Computed values

bare monoclinic HfO2(-111), band of the Hf-Cl stretch of Cl bonded to Hf (one mode per cell) at the reacting site after the step HfCl4 → HfCl3* + Cl*, 1.3 nm² cell / r²SCAN+rVV10 (remark: not checked against measurements; the product may have lower forms) / integrated IR absorption intensity per cell, polarised along the surface normal: 34 km/mol